Computed values

[r2SCAN] hexagonal nickel(II) telluride: D(E) averaged from about 0.4 eV below to about 0.4 eV above E_F = 0.627 states/eV per atom
[PBEsol] gallium orthophosphate (GaPO4) in I-4, (100) facet, 4.9 Å slab: electron affinity = 5.21 eV
[HSE06] As4P3Br3, neutral V_P (site 2 of 3) in a sheet, 30 atoms per supercell (remark: doubtful): VBM depth below vacuum = 5.40 eV
[PBE] MgZnAl4O8 in I-4m2, Pb substituting for Al, 1 in 8 (remark: doubtful): net spin magnetisation per cell = 0.175 Bohr magnetons, largest on-site spin moment = 0.045 Bohr magnetons
[PBEsol] YScAlInN4 in Pmm2: effective mass of electrons = 0.46 mₑ
[PET-MAD-S 1.6 (machine-learned potential)] ordered MgZnSi0.5Ge0.5S4 in C2/m, Al_Zn, site fraction 1/4: substitutional energy = -1.54 eV
[EAM (force field)] Ni2Cu3 in I4/mmm, (110) surface, 7.0 Å film: surface energy = 2.51 J m⁻²
[MACE-MPA-0+D3(BJ) (machine-learned potential)] InGaAlAs3 in P3m1: bulk modulus B = 70 GPa
[PBEsol+D3(BJ)] rock-salt zinc(II) oxide, (110) facet, 9.1 Å slab: work function = 5.26 eV [measured: ZnO (wurtzite, P63mc): work function 4.5 eV (nominal, varies with doping and surface)]
[PET-OMat-S (machine-learned potential)] CoAgCu2 in P3m1: atomic volume = 13.2 Å3/atom
[PBE+D3(BJ)] magnesium metal (Mg), (10-11) film, about 11 Å thick, with zinc in place of the outermost magnesium: calculated energy band gap = 0.00 eV
[MACE-MPA-0 (machine-learned potential)] Fe3Sn in P6_3/mmc, (0001) facet, 6.4 Å slab: surface energy = 1.38 J m⁻²
[PET-MAD-S 1.6 (machine-learned potential)] ordered ZnSe0.2Te0.8 in R3m: atomic volume = 27.3 Å3/atom
[r2SCAN] L12-ordered Au3Cu: cell parameter a = 4.014 angstrom [measured: a = 3.985 Å (cP4)]
[MACE-MPA-0 (machine-learned potential)] Ti2TaCo6Al3 in Pmm2: atomic volume = 12.8 Å3/atom
[PET-MAD-S 1.6 (machine-learned potential)] ordered Sc0.5In0.5N in I4_1/amd, (001) facet, 4.5 Å slab: surface energy = 1.11 J m⁻²